First-principles data

When FeSi-type RuSi [#198] is calculated with GGA-PBE, the volume is 13.3 Å³/atom.

When La2RuAlO6 [#148] (-0.5% axial strain in the [0001] direction) is calculated with GGA-PBE, the volume is 11.9 Å³/atom.

When Sr2NiNbO6 [Fm-3m] is calculated with PBE+U, the volume is 12.7 Å³/atom.

We ran PET-OMat-S (machine-learned potential) on Mo4GaTe8 [#216] (+1% (001) biaxial strain) and found that its volume is 25.8 Å³/atom.